compound	symmetry	system	method	remark	result
LaMn₂BSi₂	P4/mmm	substitutional Sn impurity at the Si site (SnSi), 1 in 8	r²SCAN	doubtful	electronic density of states near the Fermi level (within about 0.4 eV) 0.440 states/eV per atom; spin polarization around the Fermi energy 11.64 %; net magnetic moment of the simulation cell (spin only) 8.054 Bohr magnetons
Sc₂Zr₃C₄	C2/m	(001) surface, 14.1 Å film	PBEsol	-	vacuum work function 2.50 eV
Ag₂HgSnSSe₃	Cm	substitutional Ga impurity at the Hg site (GaHg), 1 in 4	PBEsol	-	substitutional energy -0.50 eV
B₃P₂As	P3m1	(11-20) surface, 8.1 Å film	WC	-	conduction band minimum below the vacuum level 4.85 eV
Pt₇Al	Fm-3m	substitutional Ge impurity at the Al site (GeAl), 1 in 4	BEEF-vdW	-	electronic density of states near the Fermi level (within about 0.4 eV) 1.044 states/eV per atom
Ni₃Si	I4/mmm	(100) surface, 8.7 Å film	HSE03	doubtful: it includes the strain energy of another functional's geometry	surface formation energy 2.17 J m-2
V₄Mo₃Co	P4/mmm	substitutional Nb impurity at the Mo site (Nb_Mo) (8-fold site), 1 in 12	r²SCAN	-	electronic density of states near the Fermi level (within about 0.4 eV) 0.833 states/eV per atom; spin polarization around the Fermi energy 19.81 %; net magnetic moment of the simulation cell (spin only) 5.387 Bohr magnetons; highest spin moment of any atom 1.517 Bohr magnetons
TiNb₁₀	C2/m	-	PBEsol	without LO-TO splitting	highest-frequency Γ mode without LO–TO splitting 213 1/cm
Ca₅S₄Se	C2/m	(010) surface, 6.0 Å film	HSE06	-	valence band maximum below the vacuum level 4.55 eV
Ba₂Ca₇	P-31m	(10-11) surface, 10.1 Å film	optB88-vdW	-	calculated band gap 0.00 eV
WCrB	Pnma	-	HSE06	-	electronic density of states near the Fermi level (within about 0.4 eV) 0.445 states/eV per atom
BaIrAl2In2	Pmc21	-	HISS	-	electronic density of states near the Fermi level (within about 0.4 eV) 0.223 states/eV per atom; energy of mixing ΔE_mix (reference states: BaIrIn₄ and BaIrAl₄, both in space group Pmma) 72.81 meV/atom
Zr6C3N	C2	-	PBEsol	-	formation energy -1.00 eV per atom
Cu₂Zn₃	Fdd2	(100) surface, 4.3 Å film	HSE06	-	calculated band gap 0.00 eV
BiRhBr₆	-	neutral Rh vacancy (VRh) in a sheet, 32-atom cell	HSE03	-	calculated widest DOS gap near the Fermi level EF 2.012 eV; net magnetic moment of the simulation cell (spin only) 3 Bohr magnetons; highest spin moment of any atom 0.139 Bohr magnetons
K₂TlVSe₄	I-42m	(100) surface, 7.8 Å film	PBEsol	-	conduction band minimum below the vacuum level 4.15 eV
Sn₂TiO₄	P4₂/mbc	substitutional Rh impurity at the Ti site (RhTi), 1 in 4	r²SCAN	-	lattice parameter a 8.476 Å; c 5.934 Å; average distance from the impurity site to the 6 nearest atoms 2.047 Å; ΔV/V (per-atom volumes) -1.160 %
Co3Cu4Ni	Pm	-	PBEsol+DMFT	-	largest lasting magnetic moment of any d shell in the paramagnetic regime 1.233 Bohr magnetons; largest instantaneous d-electron local moment 1.703 Bohr magnetons; quasiparticle mass renormalization 3.013
BaMoF₆	-	slab model of the (11-20) surface, about 11 Å thick (on the ordered crystal's own axes), with Cl for the outermost F	PBEsol	-	highest spin moment of any atom 1.368 Bohr magnetons
In2Al6AsSb7	P3m1	Sn substituting for Sb (site 6 of 7), 1 in 28	HSE06	-	calculated widest DOS gap near the Fermi level EF 0.518 eV; calculated HOMO-LUMO energy gap ΔEHL 0.000 eV
Cs₂HgClBr₃	Immm	neutral Cs vacancy (VCs), 35-atom cell, from the pure elements	PET-OMAD-S (machine-learned potential)	-	E_form 3.84 eV
Sc₂Pt₄AlGe	Amm2	-	r²SCAN	-	formation energy -1.15 eV per atom
Sn₈As₆SeS	Immm	-	r²SCAN	-	electronic density of states near the Fermi level (within about 0.4 eV) 0.408 states/eV per atom; energy of mixing ΔE_mix (reference states: Sn₄As₃S and Sn₄As₃Se, both in space group Cmmm) 0.960 meV/atom
Sr₂Cu₃ZnSn₄	C222	substitutional Bi impurity at the Sn site (BiSn) (site 1 of 3), 1 in 12	PBEsol	-	substitutional energy 0.34 eV